First-principles data

formula; symmetry; case; functional; remark; result
(101) face of alpha-cristobalite SiO₂ carrying 4.9 hydroxyls per square nanometre as single silanols; -; "N atom (in C12H30HfN3; bonded to 2 C and Hf; one of 3 alike) of the adsorbed product of the step O-H* + Hf(NEt2)4 → O-Hf(NEt2)3* + HNEt2, coverage 0.61 per nm²"; r²SCAN ΔSCF on r²SCAN+rVV10 geometries; "not checked against measurements; the product may have lower forms"; "core-level N 1s binding-energy shift (relative to N bonded to 2 C and Hf in gaseous Hf(NEt2)4) 0.21 eV; initial-state part of the N 1s shift (relative to N bonded to 2 C and Hf in gaseous Hf(NEt2)4) 0.65 eV"
FeSi₂; No. 123; vacancies created by randomly removing Si atoms, 6.2 per 100 lattice sites, or 9% of the Si sites, begun with parallel moments; PBEsol; not fully relaxed; "root-mean-square displacement of the atoms from their lattice sites 0.14 Å; largest principal strain against the perfect crystal at equal volume (in any cell, uncertain by up to 2 points) 0.3 %"
hydrogenated amorphous silicon, with 10% H (modelled as H12Si108); -; reaction Si-H + HCl → Si-Cl + H2 of one molecule with one Si-H bond, at one 1.5 Å bond picked for a low product, with the attacked Si bonded to 1 H and 3 Si, and the leaving H to 1 Si; r²SCAN+rVV10; "not checked against measurements; a learned potential made the glass; some cells of the glass have a lower form"; energy of the molecule beside the bond before it reacts (relative to the free gas and the empty glass) 0.17 eV
gaseous formaldehyde (HCHO); -; O atom (bonded to C), isolated molecule; CCSD(T) with a fixed core hole on r²SCAN+rVV10 geometries; -; core-level O 1s binding-energy shift (relative to O bonded to 2 H in gaseous H2O) -0.37 eV
Mo(110) (clean); -; "band of the rock of CH2 bonded to two Mo and O (mixed with the twist of CH2 bonded to two Mo and O; one mode per cell) at the reacting site after the step OMe* → H2C=O* + H* (earlier: OMe is adsorbed alone), 1.1 nm² cell"; r²SCAN+rVV10; "not checked against measurements; the product may have lower forms"; infrared intensity (per cell, field normal to the surface) 0.0 km/mol
a 4-atom Ru cluster on bare monoclinic WO3(001); -; lowest form found, unreacted with the surface; HSE06+D3(BJ)//r²SCAN+rVV10; "the same calculation in r2SCAN+rVV10 missed its lab check; the program warned about an electronic state; the flat form isn't level"; "binding energy per atom against isolated adatoms (positive if bound) 0.56 eV; binding energy per atom against free atoms (positive if bound) 3.46 eV; energy to split into adsorbed clusters of 2 and 2 atoms 1.77 eV"
hydroxylated monoclinic ZrO₂ (1̄11) facet with 4.5 μ-OH groups per nm²; -; "O atom (bonded to H and C, and to Zr of the surface; donating an H bond to O) of intact adsorbed BuOH, coverage 0.75 per nm²"; r²SCAN ΔSCF on r²SCAN+rVV10 geometries; "not checked against measurements; a bond of the surface opens"; "core-level O 1s binding-energy shift (relative to O bonded to H and C in gaseous BuOH) -1.51 eV; initial-state part of the O 1s shift (relative to O bonded to H and C in gaseous BuOH) 0.71 eV; final-state (screening) part of the O 1s shift (relative to O bonded to H and C in gaseous BuOH) -2.22 eV"
an extra F atom in amorphous Ta50C25N25; -; in one cell, at the most stable site, with nearby atoms Ta 2.08, Ta 2.14, Ta 2.50, Ta 2.65 Å away; r2SCAN; a learned potential made the glass; "vibrational frequency of F in the fixed host (lowest of three modes) 203 cm⁻¹; vibrational frequency of F in the fixed host (middle of three modes) 306 cm⁻¹; vibrational frequency of F in the fixed host (highest of three modes) 482 cm⁻¹"
Cl-terminated Si(100)-(2×1) (one Cl per dimer atom); -; "etch step Cl2(g) → Cl (on a further Si) + Cl (on a further Si and its neighbour Si), with the surface's Si-Si parted (the first reaction of Cl2 near the C-Si dimer bond of (*Si)2(*SiCl)CCl; C in place of the reacting Si atom), 1.18 nm² cell"; rev-vdW-DF2//r²SCAN+rVV10; "r2SCAN+rVV10 missed its lab check on barriers; a higher saddle may lie on the way; a lower path may exist; another bond may react more easily"; "activation barrier (from the adsorbed state) 0.29 eV; transition-state energy (relative to the separated reactants) 0.11 eV; reverse barrier 1.48 eV; overall barrier (largest rise from any state to a later one) 0.29 eV"
zinc-blende InP; F-43m; In on P's site, charge 0, spin 1, about C3v symmetry, nucleus: P with 4 In at 2.53 to 2.56 Å, 4.34 Å from the atom with the most spin, mean of 3 alike; HSE06; the isotropic part lacks core polarization; "isotropic ³¹P hyperfine coupling a 11.4 MHz; axial ³¹P hyperfine coupling b (A∥ = a + 2b) 5.48 MHz"
single adatom of Bi at a step of type A (square microfacet) on Os(0001); -; -; r²SCAN+rVV10; -; "distance to the nearest Os atom (at the step's foot) 2.88 Å; Bader charge (at the step's foot) 0.32 e; magnitude of its Hirshfeld spin moment (at the step's foot) 0.00 μB"
InAlP₂; No. 115; Ta_Al defect; r²SCAN with HSE06 band edges; "spin-orbit coupling matters here, and is left out; less sure for a partly filled d or f shell"; "transition level above valence band (+2/+1) 0.59 eV; transition level below conduction band (+2/+1) 1.67 eV; transition level above valence band (+1/0) 1.14 eV; transition level below conduction band (+1/0) 1.13 eV"